Calculated properties

Task: estimate the HSE result for a Sc atom occupying an Al lattice site complexed with a Mg atom occupying an Al lattice site in wurtzite AlN (P6_3mc) (charge 0, spin 1/2, about Cs symmetry, nucleus: N with 3 Al at 1.90 to 1.91 Å and 1 Mg at 2.21 Å, with the most spin).
Answer: integrated p spin density inside the atomic PAW sphere 0.427 electrons

Q: What does RPBE//rev-vdW-DF2 give for H2_ad → 2 H_ad on Mo(321) with a preadsorbed Cl layer of 7.2 atoms nm⁻² (1.11 nm² cell)?
A: The forward activation barrier from the adsorbed reactant is 0.19 eV, the E_a,rev (from separately adsorbed products) is 0.84 eV, the transition-state energy relative to the gas-phase reactant is 0.14 eV and the difference in gas-referenced transition-state energy between the covered and clean surfaces (covered − clean) is 0.38 eV.

Q: What does RPBE give for diffusion of the interstitial B along the Σ3 (111)[1-10] symmetric tilt grain boundary in CsCl-type NiAl (remark: not checked against measurements)?
A: The defect segregation energy, E_seg, from the NiAl bulk to the boundary (negative for attraction) is -1.17 eV.

Q: What does HSE06 on r2SCAN geometries give for a Ga atom (bonded to 4 O; 3.22 Å from the defect) at an O vacancy with one H 2.7 Å away (charge -1; as H on metal; the missing O was bonded to 2 In and 1 Zn; the metals nearest to the vacant site are Zn at 1.7 Å, In at 1.7 Å, In at 2.3 Å, Zn at 3.2 Å and In at 3.3 Å) in low-density amorphous InGaZnO4 (5.53 g/cm³) (remark: such values missed their lab check; a learned potential made the glass; metals trap two of the electrons, and in HSE06 such forms are almost never as stable as charge +1; the sign means little, as η is near 1)?
A: The ⁷¹Ga quadrupolar coupling constant C_Q is 16.7 MHz.

Q: What does r²SCAN give for Be at an interstitial site in IrO2 (P4_2/mnm)?
A: The net Bader charge of beryllium is 1.75 e, the local magnetic moment on Be is 0 μ_B, the relaxation volume ΔV_rel is 7.0 Å3 and the shortest Be-O interatomic distance is 1.64 angstrom.

Q: What does HSE06 on r2SCAN geometries give for a Zn atom (neighbours O at 1.92, 2.02 and 2.14 Å; H at 1.60 Å; nearest metal Zn at 2.99 Å; 1.6 Å from the defect) at an O vacancy holding one H (charge 0; as H on metal; the missing O was bonded to 1 Ga and 2 Zn; nearest metals Zn at 1.7 Å, Ga at 1.8 Å, Zn at 2.1 Å, Zn at 3.1 Å and Zn at 3.2 Å) in amorphous oxide with a metal composition of In:Ga:Zn = 1:1:4 (remark: a learned potential made the glass; it may ionize in a larger cell; this form is never the stable one in HSE06)?
A: The s-channel spin population in the atom's projector augmented-wave sphere is 0.009 electrons, the p component of the local spin magnetization in the PAW sphere is 0.014 electrons and the n_d↑ − n_d↓ in the atom's PAW sphere is 0.006 electrons.

Q: What does binary-encounter-Bethe (BEB) theory on G0W0 levels//ωB97X-D3(BJ) give for gaseous GaMe2(PH3) (name: dimethyl(phosphine)gallium) (remark: this method missed its lab check)?
A: The peak total electron-impact ionisation cross-section is 15.9 Å².

Task: estimate the HSE06 on r2SCAN geometries result for an O atom (bonded to 1 In and 3 Zn at 1.98 to 2.18 Å) in amorphous In-Zn oxide (In:Zn = 1:2) (defect-free, quenched sample 3) (remark: such values missed their lab check; a learned potential made the glass).
Answer: ¹⁷O NMR quadrupolar coupling parameter C_Q -2.33 MHz